Computed values

Calculations on SrGeTa2O8 (space group C2/m, No. 12) with mBEEF yield a calculated band gap of 4.83 eV.
Calculations on VIr3 (space group Pm-3m) (at 6 GPa) with r2SCAN yield a calculated band gap of 0.00 eV.
With QSGW, we obtain for Ca6AlGa3As8 (space group P1, No. 1) a calculated band gap of 1.64 eV.
Calculations on HfV2SSe5 (space group P3m1, No. 156) with PBEsol yield a calculated band gap of 0.00 eV.
Calculations on WPtAu (space group I4mm, No. 107) with r2SCAN+rVV10 yield a calculated band gap of 0.00 eV.
Calculations on layered hexagonal MgMoN2 (+2% uniaxial strain parallel to [0001]) with HSE06 yield a calculated band gap of 1.43 eV.
Calculations on Y6In3PN2 (space group C2/m) (on the lattice of Sc6In3PN2) with HSE06 yield a calculated band gap of 0.00 eV.
With GLLB-SC, we obtain for ordered Sn0.5Si0.5O2 (space group Cmmm, No. 65) (under biaxial strain of -4.5% in the (001) plane, other dimensions fixed) a calculated band gap of 6.15 eV.
With optB88-vdW, we obtain for Sc2VC2 (space group C2/c, No. 15) a calculated band gap of 0.00 eV.
In experiments on Ta2C (hexagonal), the band gap is 0 eV (metallic, no gap). Calculations on Ta2C (space group R-3m, No. 166) with mBEEF yield a calculated band gap of 0.00 eV.
Calculations on SrCaNCl (space group R-3m, No. 166) with HSE06 yield a calculated band gap of 3.23 eV.
With HSE06, we obtain for LaTi2Ga4 (space group I4/mmm, No. 139) a calculated band gap of 0.00 eV.